Simulation summary

We ran r2SCAN+rVV10 on N2 O1 Zr2 (#73) and found that its pressure coefficient of the mean refractive index is -0.05 10⁻³ per GPa, its largest stress-optical coefficient is 7.33 per TPa, its max. AOFM for longitudinal acoustic waves is 1.35 10⁻¹⁵ s³/kg and its Brillouin figure (n⁷p²/ρv)_max is 57.0 10⁻⁹ m² s/kg.

When Al2 Ga2 Sb2 Se1 Sn1 (#42) is calculated with r2SCAN+rVV10, the pressure coefficient of the mean refractive index is -26.54 10⁻³ per GPa, the largest stress-optical coefficient is 29.7 per TPa, the max. AOFM for longitudinal acoustic waves is 63.50 10⁻¹⁵ s³/kg and the Brillouin figure (n⁷p²/ρv)_max is 1318.2 10⁻⁹ m² s/kg.

We ran r2SCAN+rVV10 on Cd2 Mg2 Se1 Te3 (#115) and found that its pressure coefficient of the mean refractive index is -0.04 10⁻³ per GPa, its largest stress-optical coefficient is 34.5 per TPa, its max. AOFM for longitudinal acoustic waves is 6.12 10⁻¹⁵ s³/kg and its Brillouin figure (n⁷p²/ρv)_max is 45.3 10⁻⁹ m² s/kg.

When ZnGa2GeN4 (Pmn21) is calculated with r2SCAN+rVV10, the pressure coefficient of the mean refractive index is -4.32 10⁻³ per GPa, the largest stress-optical coefficient is 4.70 per TPa, the max. AOFM for longitudinal acoustic waves is 4.22 10⁻¹⁵ s³/kg and the Brillouin figure (n⁷p²/ρv)_max is 89.5 10⁻⁹ m² s/kg.

We ran r2SCAN meta-GGA on Sr-celsian (SrAl<sub>2</sub>Si<sub>2</sub>O<sub>8</sub>) (#15) and found that its pressure coefficient of the mean refractive index is 2.60 10⁻³ per GPa, its max. AOFM for longitudinal acoustic waves is 0.55 10⁻¹⁵ s³/kg and its Brillouin figure (n⁷p²/ρv)_max is 40.3 10⁻⁹ m² s/kg.

We ran r2SCAN+rVV10 on InAl<sub>2</sub>P<sub>3</sub> (indium aluminum phosphide) (#44) and found that its pressure coefficient of the mean refractive index is -4.85 10⁻³ per GPa, its largest stress-optical coefficient is 17.84 per TPa, its max. AOFM for longitudinal acoustic waves is 6.87 10⁻¹⁵ s³/kg and its Brillouin figure (n⁷p²/ρv)_max is 9.1 10⁻⁹ m² s/kg.

When CuBCl4 (P-42c) is calculated with r2SCAN+rVV10, the pressure coefficient of the mean refractive index is 27.26 10⁻³ per GPa, the largest stress-optical coefficient is 28.29 per TPa, the max. AOFM for longitudinal acoustic waves is 18.65 10⁻¹⁵ s³/kg and the Brillouin figure (n⁷p²/ρv)_max is 382 10⁻⁹ m² s/kg.

When TbVO4 (I41/amd) is calculated with r2SCAN meta-GGA, the pressure coefficient of the mean refractive index is 2.91 10⁻³ per GPa, the largest stress-optical coefficient is 16.13 per TPa, the max. AOFM for longitudinal acoustic waves is 3.03 10⁻¹⁵ s³/kg and the Brillouin figure (n⁷p²/ρv)_max is 177.5 10⁻⁹ m² s/kg.

When SrBi2Te4 (R-3m) is calculated with DFT (PBEsol), the pressure coefficient of the mean refractive index is 174.93 10⁻³ per GPa, the largest stress-optical coefficient is 237.26 per TPa, the max. AOFM for longitudinal acoustic waves is 3669.51 10⁻¹⁵ s³/kg and the Brillouin figure (n⁷p²/ρv)_max is 98489.2 10⁻⁹ m² s/kg.

When CuGaSeS (Cc) is calculated with r2SCAN+rVV10, the pressure coefficient of the mean refractive index is -10.79 10⁻³ per GPa, the largest stress-optical coefficient is 34.6 per TPa, the max. AOFM for longitudinal acoustic waves is 38.87 10⁻¹⁵ s³/kg and the Brillouin figure (n⁷p²/ρv)_max is 224.9 10⁻⁹ m² s/kg.

When Bi12 O20 Si1 (#197) is calculated with r2SCAN+rVV10, the pressure coefficient of the mean refractive index is 11.20 10⁻³ per GPa, the largest stress-optical coefficient is 3.40 per TPa, the max. AOFM for longitudinal acoustic waves is 8.23 10⁻¹⁵ s³/kg and the Brillouin figure (n⁷p²/ρv)_max is 186.7 10⁻⁹ m² s/kg.

We ran r2SCAN+rVV10 on HfO<sub>2</sub> (hafnium oxide) (#60) and found that its pressure coefficient of the mean refractive index is 0.87 10⁻³ per GPa, its largest stress-optical coefficient is 10.93 per TPa, its max. AOFM for longitudinal acoustic waves is 1.15 10⁻¹⁵ s³/kg and its Brillouin figure (n⁷p²/ρv)_max is 42.5 10⁻⁹ m² s/kg.

When HfZr<sub>2</sub>N<sub>4</sub> (hafnium zirconium nitride) (#62) is calculated with r2SCAN+rVV10, the pressure coefficient of the mean refractive index is 0.97 10⁻³ per GPa, the largest stress-optical coefficient is 8.21 per TPa, the max. AOFM for longitudinal acoustic waves is 3.86 10⁻¹⁵ s³/kg and the Brillouin figure (n⁷p²/ρv)_max is 670 10⁻⁹ m² s/kg.

We ran r2SCAN+rVV10 on In<sub>2</sub>MoO<sub>6</sub> (indium molybdenum oxide) (#150) and found that its pressure coefficient of the mean refractive index is -1.11 10⁻³ per GPa, its largest stress-optical coefficient is 6.51 per TPa, its max. AOFM for longitudinal acoustic waves is 1.79 10⁻¹⁵ s³/kg and its Brillouin figure (n⁷p²/ρv)_max is 39.0 10⁻⁹ m² s/kg.

When CuMg<sub>2</sub>AlSe<sub>4</sub> (copper magnesium aluminum selenide) (#31) is calculated with r2SCAN+rVV10, the pressure coefficient of the mean refractive index is 1.97 10⁻³ per GPa, the largest stress-optical coefficient is 15.65 per TPa, the max. AOFM for longitudinal acoustic waves is 1.61 10⁻¹⁵ s³/kg and the Brillouin figure (n⁷p²/ρv)_max is 82.3 10⁻⁹ m² s/kg.

We ran r2SCAN+rVV10 on RbNaTa<sub>2</sub>O<sub>6</sub> (rubidium sodium tantalum oxide) (#38) and found that its pressure coefficient of the mean refractive index is 5.26 10⁻³ per GPa, its max. AOFM for longitudinal acoustic waves is 22.00 10⁻¹⁵ s³/kg and its Brillouin figure (n⁷p²/ρv)_max is 1116.3 10⁻⁹ m² s/kg.

When monoclinic ZrO<sub>2</sub> (#14) is calculated with r2SCAN meta-GGA, the pressure coefficient of the mean refractive index is 1.52 10⁻³ per GPa, the largest stress-optical coefficient is 12.01 per TPa, the max. AOFM for longitudinal acoustic waves is 2.60 10⁻¹⁵ s³/kg and the Brillouin figure (n⁷p²/ρv)_max is 220.2 10⁻⁹ m² s/kg.

When Sc2TeSe2 (Fddd) is calculated with r2SCAN+rVV10, the pressure coefficient of the mean refractive index is 35.32 10⁻³ per GPa, the largest stress-optical coefficient is 25.5 per TPa, the max. AOFM for longitudinal acoustic waves is 108.64 10⁻¹⁵ s³/kg and the Brillouin figure (n⁷p²/ρv)_max is 3539.1 10⁻⁹ m² s/kg.

We ran r2SCAN+rVV10 on Cd1 Cu1 I1 Se1 (#33) and found that its pressure coefficient of the mean refractive index is 2.84 10⁻³ per GPa, its largest stress-optical coefficient is 51.4 per TPa, its max. AOFM for longitudinal acoustic waves is 14.16 10⁻¹⁵ s³/kg and its Brillouin figure (n⁷p²/ρv)_max is 418.8 10⁻⁹ m² s/kg.

When Mg1 N3 P1 Zn1 (#9) is calculated with r2SCAN+rVV10, the pressure coefficient of the mean refractive index is -1.72 10⁻³ per GPa, the largest stress-optical coefficient is 4.60 per TPa, the max. AOFM for longitudinal acoustic waves is 1.12 10⁻¹⁵ s³/kg and the Brillouin figure (n⁷p²/ρv)_max is 7.7 10⁻⁹ m² s/kg.

When BaZn<sub>2</sub>O<sub>3</sub> (barium zinc oxide) (#36) is calculated with r2SCAN+rVV10, the pressure coefficient of the mean refractive index is 0.61 10⁻³ per GPa, the largest stress-optical coefficient is 10.77 per TPa, the max. AOFM for longitudinal acoustic waves is 1.54 10⁻¹⁵ s³/kg and the Brillouin figure (n⁷p²/ρv)_max is 75.0 10⁻⁹ m² s/kg.